Computed values

crystal; space group; case; functional; result
InScN2; Pmmn, No. 59; -; PET-MAD-S 1.6 (machine-learned potential); bulk elastic modulus 192 GPa
Cu3Au-type Ni3In(111) surface; -; d_slab = 8.6 Å; PBE; net magnetization 0.21 μ_B/atom